## HfZrN2O (I4mm), at 12 GPa
DFT-PBEsol results
lowest optical phonon at the zone centre (negative if imaginary): 100.6 cm⁻¹

## LuCu4In (F-43m), under biaxial strain of +3.6% in the (001) plane
PET-MAD-S 1.6 (machine-learned potential) results
lowest optical phonon at the zone centre (negative if imaginary): 103.3 cm⁻¹

## diiron silicide (Fe2Si) (P-3m1), under biaxial strain of +0.5% in the (0001) plane
WC results
density of states within about 0.2 eV of the Fermi level: 0.561 states/eV per atom
spin polarisation near the Fermi level: 57.38 %
largest spin moment on one atom: 2.519 μB

## MgInAl (Imma)
DFT-HSE06 results
lowest optical phonon at the zone centre (negative if imaginary): -60.47 cm⁻¹

## SbRuO3 (R3c)
DFT-PBEsol results
bulk modulus: 164 GPa

## CaInP (P3m1)
DFT-PBEsol results
elastic constant C13: 26.79 GPa
elastic constant C33: 62.26 GPa
elastic constant C44: 27.25 GPa
Poisson's ratio (Hill average): 0.245
longitudinal speed of sound in a polycrystal: 4.485 km/s
transverse speed of sound in a polycrystal: 2.607 km/s

## Mo2Ge (I4/mmm)
rVV10 results
theoretical band gap: 0.00 eV

## SrAg2Y (Fm-3m)
DFT-HSE06 results
density of states within about 0.2 eV of the Fermi level: 0.694 states/eV per atom
mean Fermi velocity: 6.090 10⁵ m/s
shear modulus (Hill average): 19.56 GPa
Young's modulus (Hill average): 51.13 GPa
elastic constant C11: 71.16 GPa
elastic constant C12: 30.63 GPa

## HfMoSn2S8 (C2/m), under 1 GPa pressure
DFT-PBEsol results
remark: without LO-TO splitting
highest zone-center phonon: 339 cm-1

## InAuSb2 (Pmm2)
DFT (LDA) results
remark: doubtful: the cells may differ in a second way, such as a distortion that only some of them made, so their differences needn't come from the stated change
density of states within about 0.2 eV of the Fermi level: 0.411 states/eV per atom
mean Fermi velocity: 9.553 10⁵ m/s

## HfCo2Al (I4/mmm)
DFT-r2SCAN results
magnetic moment: 0.25 μB/atom
experimental value: HfCo2Al (Fm-3m): saturation moment per atom 0.203 μB (at 4.2 or 5 K)

## Sr3Y4O9 (R3)
SevenNet-0 (machine-learned potential) results
lowest optical phonon at the zone centre (negative if imaginary): 69.80 cm⁻¹